Simulation summary

With r²SCAN+D3(BJ), we obtain for orthorhombic TaO2At (space group Cmcm, orthorhombic) (remark: without LO-TO splitting) a highest-frequency Γ mode without LO–TO splitting of 771 cm⁻¹.
Calculations on monoclinic AuAgBaF6 (space group C2, monoclinic) (+4.5% [001]/[010] shear strain) with DFT (PBEsol) (remark: without LO-TO splitting) yield a highest-frequency Γ mode without LO–TO splitting of 588 cm⁻¹.
Calculations on Pb3ZnSe3Te (space group R3m) with MACE-MPA-0 (machine-learned potential) (remark: without LO-TO splitting) yield a highest-frequency Γ mode without LO–TO splitting of 158 cm⁻¹.
Calculations on orthorhombic KLaSrSSe2 (space group Cmcm, orthorhombic) with DFT (PBEsol) (remark: without LO-TO splitting) yield a highest-frequency Γ mode without LO–TO splitting of 244 cm⁻¹.